According to LAK with a full core hole on r2SCAN geometries, an O atom (neighbours Ga at 1.85 Å (which has 4 O), In at 2.13 Å (5 O), In at 2.22 Å (6 O)) in amorphous InGaZnO₄ (quenched structure 1 without defects, reorganized into a lower-energy form, spectrum broadened by 1 eV, energy scale aligned using the measured ZnO peak) (remark: such values missed their lab check; a learned potential made the glass) has an onset of the O K-edge absorption (where the cross-section reaches 0.25 Mb) of 531.45 eV, a centroid of the O K-edge absorption (over 528 to 548 eV) of 538.33 eV, a peak energy of the O K-edge absorption (1st of 3 peaks) of 533.1 eV, a peak energy of the O K-edge absorption (2nd of 3 peaks) of 535.7 eV and a peak energy of the O K-edge absorption (3rd of 3 peaks) of 539.5 eV.